Calculated properties

formula & space group & system & theory & remark & result \\
\hline
La$_{2}$CoAg & R-3m & - & DFT-PBEsol & - & density of states within about 0.2 eV of the Fermi level 0.499 states/eV per atom; energy relative to the P21/m structure 99.36 meV/atom \\
V$_{2}$Se & P4/nmm & [001] axis strained uniaxially by +0.8% & HSE06+D3(BJ) & - & density of states within about 0.2 eV of the Fermi level 0.460 states/eV per atom \\
Mn$_{2}$CoMg & F-43m & - & optB88-vdW & not the ground state & density of states within about 0.2 eV of the Fermi level 0.991 states/eV per atom; mean Fermi velocity 1.857 10⁵ m/s; spin polarisation near the Fermi level -33.73 %; largest spin moment on one atom 3.390 μB \\
CaLaIrZn & Amm2 & [001] axis strained uniaxially by -2.25% & r2SCAN+SOC & - & density of states within about 0.2 eV of the Fermi level 0.620 states/eV per atom; mean Fermi velocity 3.641 10⁵ m/s \\
Fe$_{3}$Pt$_{2}$ & I4/mmm & - & DFT-PBEsol & doubtful & density of states within about 0.2 eV of the Fermi level 0.983 states/eV per atom; spin polarisation near the Fermi level -5.71 % \\
Hf$_{3}$TaC$_{4}$ & Pm-3m & - & DFT-PBEsol & - & density of states within about 0.2 eV of the Fermi level 0.179 states/eV per atom; shear modulus (Hill average) 206.4 GPa; Young's modulus (Hill average) 496.0 GPa; elastic constant C11 586.6 GPa; elastic constant C12 121.8 GPa; elastic constant C44 190.7 GPa \\
Fe3Co2 & I4/mmm & - & MN15-L & - & density of states within about 0.2 eV of the Fermi level 0.423 states/eV per atom; spin polarisation near the Fermi level -44.67 %; largest spin moment on one atom 2.863 μB \\
YGe2 & Cmcm & - & DFT (LDA) & - & density of states within about 0.2 eV of the Fermi level 0.452 states/eV per atom \\
Ca$_{2}$Co$_{2}$CuO$_{5}$ & Amm2 & under biaxial strain of +1% in the (001) plane & DFT-r2SCAN & doubtful & density of states within about 0.2 eV of the Fermi level 0.246 states/eV per atom; spin polarisation near the Fermi level -50.00 % \\
PtP & R-3m & under biaxial strain of -3% in the (0001) plane & DFT-r2SCAN & - & density of states within about 0.2 eV of the Fermi level 0.483 states/eV per atom; mean Fermi velocity 6.436 10⁵ m/s; energy relative to the unstrained cell 10.44 meV/atom; mean in-plane stress, positive in tension 2.078 GPa \\
NiAgCu6 & Pmm2 & +2% biaxial strain in the (010) plane, other dimensions held & r2SCAN+SOC & - & density of states within about 0.2 eV of the Fermi level 0.387 states/eV per atom \\
In3CdBi & P21/m & - & DFT-PBEsol & doubtful & density of states within about 0.2 eV of the Fermi level 0.438 states/eV per atom \\